Calculated properties

Task: estimate the r²SCAN ΔSCF on r²SCAN+rVV10 geometries result for a Co atom (in C10H10Co2O4; bonded to 4 C, and to 3 Rh of the surface) of reacted dicobalt hexacarbonyl tert-butylacetylene (split into C10H10Co2O4 (on Rh) and 2 × CO (on Rh)) on bare Rh(111) (coverage 1.01 per nm²) (remark: its lab check passed, but had no case like this; its calibration, in a metal, may not carry over; other products may be lower; less sure for a transition metal in a compound).
Answer: Co 2p3/2 core-level binding energy relative to E$_{F}$ (calibrated against one experimental peak) 778.79 eV

Q: What does HSE06 on r²SCAN geometries give for InGaZnO4 (R3m) with Nb on 11.1% of the Zn sites (1.4×10²¹ cm⁻³) (crystal with Ga and Zn in separate layers, periodic array of neutral dopants, at the undoped r2SCAN lattice, no spin-orbit coupling) (remark: not checked against measurements; its carriers are neither clearly free nor bound)?
A: The doped-to-undoped conduction band velocity ratio at the filling level for one electron per dopant, corrected for supercell band folding is 1.01, the spectral weight retained by the unfolded CB at the energy that one electron per dopant would fill it to is 97 %, the Nb contribution to the conduction band at the energy reached by filling it with one electron per dopant is 1.6 % and the contribution of the replaced host atom to the conduction band before doping, at the Fermi level for one electron per dopant is 0.9 %.

Q: What does HSE give for a tungsten atom occupying a gallium lattice site in wurtzite GaN (N↑ − N↓ equivalent to 1 μB at q = +2 and 2 μB at q = +1) (remark: such values missed their lab check)?
A: The PL band width W(0 K) for electron capture by the +2 state is 0.44 eV and the full width at half maximum of the emission band at 0 K for hole capture at charge +1 is 0.45 eV.

Q: What does HSE06 on r²SCAN+rVV10 geometries give for the 180° domain boundary on (11-20) in wurtzite Al$_{0.833}$Mg$_{0.083}$Ti$_{0.083}$N (armchair inversion domain wall, one random 240-site supercell) (remark: not checked against measurements)?
A: The DW energy is 263 mJ/m² and the average activation energy per unit wall area for moving a flat domain wall by one step is 234 mJ/m².